DFT results

Task: estimate the r²SCAN+rVV10 result for Ag$_{2}$GeS$_{3}$(110) covered by KBr(100).
Answer: work of separation 0.300 J/m², shortest distance across 2.83 Å and interface dipole -1.98 eV

Q: What does r²SCAN+rVV10 with HSE06 band edges give for a Pd(100) contact on MgO(100) (remark: this method failed a lab check: a barrier's change between two metals on one substrate)?
A: The electron barrier is 3.92 eV and the hole barrier is 2.78 eV.

Task: estimate the r²SCAN+rVV10 with HSE06 band edges result for P-3m1 MgCl2(0001) on C2221 Y3TaO7(110).
Answer: valence offset (film less substrate) -0.591 eV and conduction offset (film less substrate) 1.34 eV

Task: estimate the HSE06 hybrid DFT result for CaCdAsF [P4/nmm].
Answer: calculated least direct gap 1.61 eV and calculated band gap with spin-orbit coupling 1.51 eV

Task: estimate the r²SCAN+rVV10 result for MgBr$_{2}$(0001) covered by Ti$_{2}$AlN(0001) (remark: this method failed a lab check: work of separation).
Answer: work of separation 0.216 J/m²

Task: estimate the r²SCAN+rVV10 result for SnNb$_{2}$O$_{6}$(100) covered by Na$_{2}$Se(111).
Answer: work of separation 0.648 J/m², shortest distance across 2.27 Å and interface dipole -1.61 eV

Task: estimate the r2SCAN meta-GGA result for PdHfO$_{4}$ [Pnc2].
Answer: energy of formation -2.05 eV per atom

Task: estimate the r2SCAN meta-GGA result for TaNiAl [Cmcm].
Answer: net moment 0.20 μB per atom

Task: estimate the r²SCAN+rVV10 result for ZrCoBi(100) covered by Pt(100).
Answer: shortest distance across 2.48 Å and interface dipole 2.26 eV

Q: What does HSE06 + SOC give for a ZnSe/GaAs heterostructure, pseudomorphic on GaAs(110)?
A: The hole barrier from the first layer into the second is -0.956 eV, the calculated first layer's gap is 2.32 eV and the calculated second layer's gap is 1.30 eV.
Measurements on the interface of GaAs with ZnSe find a valence band offset of 1.05 eV (in size, (110) face, non-polar interface, XPS core levels).

Task: estimate the r²SCAN+rVV10 with HSE06 band edges result for a Ti(0001) contact on Ge(111), coincidence cell 2 (remark: this method failed a lab check: a barrier's change between two metals on one substrate).
Answer: electron barrier 0.721 eV and hole barrier -0.0499 eV
In the lab, Ti on Ge shows a Schottky barrier for electrons of 0.56 eV (n-type).

Task: estimate the r2SCAN meta-GGA result for HfTa3Ni2 [P6/mmm].
Answer: volume 17.6 Å³ per atom